Calculated properties

Mn6RuPd (space group #187) (+1.5% biaxial strain in the (0001) plane) was studied in GGA-PBEsol, where its lattice strain Δd/d_0 of the (0001) planes equals -0.950 %. Zr6GaSn (space group #187) (-3% biaxial strain in the (0001) plane) was studied in GGA-PBE, where its lattice strain Δd/d_0 of the (0001) planes equals 1.937 %. Within PBE+D3(BJ), NbW2MoS8 (space group #156) (+1% biaxial strain in the (0001) plane) is found to have a lattice strain Δd/d_0 of the (0001) planes of -0.289 %. Within GGA-PBE, TaP (space group #187) (+1.2% biaxial strain in the (0001) plane) is found to have a lattice strain Δd/d_0 of the (0001) planes of -0.847 %. Within LDA, wurtzite AlAs (-1.5% biaxial strain in the (0001) plane) is found to have a lattice strain Δd/d_0 of the (0001) planes of 0.765 %. GaAlNAs (space group #156) (-2% biaxial strain in the (0001) plane) was studied in GGA-PBEsol, where its lattice strain Δd/d_0 of the (0001) planes equals 1.278 %. ScCdInO4 (space group #160) (+1.6% biaxial strain in the (0001) plane) was studied in GGA-PBEsol, where its lattice strain Δd/d_0 of the (0001) planes equals -1.342 %. RuNi2Si6 (space group #164) (+0.8% biaxial strain in the (0001) plane) was studied in GGA-PBEsol, where its lattice strain Δd/d_0 of the (0001) planes equals -0.571 %. Within GGA-PBE, 21R-SiC (space group R3m) (-0.8% biaxial strain in the (0001) plane) is found to have a lattice strain Δd/d_0 of the (0001) planes of 0.156 %. Within GGA-PBEsol, Sc6InN7 (space group #166) (+1.5% biaxial strain in the (0001) plane) is found to have a lattice strain Δd/d_0 of the (0001) planes of -0.724 %. Within GGA-PBE, α-GaPO4 (+2.4% biaxial strain in the (0001) plane) is found to have a lattice strain Δd/d_0 of the (0001) planes of -1.252 %. Within GGA-PBEsol, B4 MgS (+1.6% biaxial strain in the (0001) plane) is found to have a lattice strain Δd/d_0 of the (0001) planes of -1.946 %. Within GGA-PBEsol, InAlPAs (space group R3m) (-1.5% biaxial strain in the (0001) plane) is found to have a lattice strain Δd/d_0 of the (0001) planes of 0.893 %. Within GGA-PBE, Ag3Cu2In (space group #187) (+3% biaxial strain in the (0001) plane) is found to have a lattice strain Δd/d_0 of the (0001) planes of -2.434 %. Within r²SCAN, PbIrPAs (space group #156) (-1% biaxial strain in the (0001) plane) is found to have a lattice strain Δd/d_0 of the (0001) planes of 0.441 %. Within GGA-PBEsol, GaAlPSb (space group #160) (-0.75% biaxial strain in the (0001) plane) is found to have a lattice strain Δd/d_0 of the (0001) planes of 0.373 %. NiBrI (space group #160) (+2% biaxial strain in the (0001) plane) was studied in rev-vdW-DF2, where its lattice strain Δd/d_0 of the (0001) planes equals -1.290 %. Cs6OCl4 (space group R-3c) (-1% biaxial strain in the (0001) plane) was studied in GGA-PBE, where its lattice strain Δd/d_0 of the (0001) planes equals 0.565 %. Within GGA-PBEsol, Ge5Si9 (space group #160) (-4.5% biaxial strain in the (0001) plane) is found to have a lattice strain Δd/d_0 of the (0001) planes of 2.271 %. In3GaTe2Se2 (space group #156) (-1.6% biaxial strain in the (0001) plane) was studied in PBE+D3(BJ), where its lattice strain Δd/d_0 of the (0001) planes equals 1.252 %. Within GGA-PBE, CdZnSn2O6 (space group #146) (-0.5% biaxial strain in the (0001) plane) is found to have a lattice strain Δd/d_0 of the (0001) planes of 0.456 %. GaAl3PAs3 (space group R3m) (-1% biaxial strain in the (0001) plane) was studied in GGA-PBE, where its lattice strain Δd/d_0 of the (0001) planes equals 0.484 %. Within r²SCAN, Pd4Se3S5 (space group R3) (+0.8% biaxial strain in the (0001) plane) is found to have a lattice strain Δd/d_0 of the (0001) planes of -0.823 %. Sb2STe2 (space group #156) (-1.2% biaxial strain in the (0001) plane) was studied in PBE+D3(BJ), where its lattice strain Δd/d_0 of the (0001) planes equals 1.322 %.